Compound  Symmetry  Method  Lattice parameter along the a axis [Å]  c lattice constant [Å]  Theoretical density [g/cc]  Average nearest-neighbor distance [Å]
ScHfZr3AlN2  No. 156  GGA-PBEsol  3.226  14.92  6.818  2.453